r²SCAN run on SrSbO2F (P21/m) finished: electrons per atom (filled shells, F 2p) = 5.8, band centre from the valence band top (filled shells, F 2p) = -3.50 eV